compound & symmetry & case & functional & remark & result & expt. \\
\hline
NaRhSSe & R3m & - & DFT (PBEsol) & doubtful & average electronic part of the relative permittivity 13.63; directionally averaged long-wavelength refractive index 3.692 & - \\
SiC & Imm2 & +2.25% biaxial (010) strain at constant perpendicular cell length & HSE06 hybrid DFT & - & calculated energy band gap 1.23 eV & unstrained SiC (3C): band gap = 2.3 eV (indirect; same value listed for 0 K and room temperature) \\
CsNO3 & Pmmn & under biaxial strain of +2% in the (100) plane & r²SCAN+D3(BJ) & without LO-TO splitting & top zone-centre optical mode 1411 cm^-1 & - \\
Ni5Ti & Cmmm & -3% axial strain in the [001] direction & DFT (PBEsol) & - & lowest Γ-point phonon frequency excluding acoustic modes (imaginary reported as negative) 170.6 cm^-1 & - \\
MnSiO3 & R-3 & under biaxial strain of -0.8% in the (0001) plane & OFR2 & - & calculated smallest valence-to-conduction band gap at the same k-point 2.632 eV & - \\
Cu2HgSiS4 & Pc & +1.5% shear strain between [001] and [010] & HSE06 hybrid DFT & - & calculated energy band gap 1.96 eV & - \\
AlFe2Si & P4/mmm & - & DFT-LDA & - & elastic modulus C13 159.6 GPa; elastic modulus C33 388.8 GPa; elastic modulus C44 164.5 GPa; Poisson's ratio (Voigt–Reuss–Hill average) 0.251; isotropic aggregate V_P 8.083 km s⁻¹; transverse wave speed c_T in a polycrystalline solid 4.658 km s⁻¹ & - \\
Al3AsSb2 & P6_3mc & - & r2SCAN meta-GGA & - & mean atomic volume 27.2 Å³/atom & - \\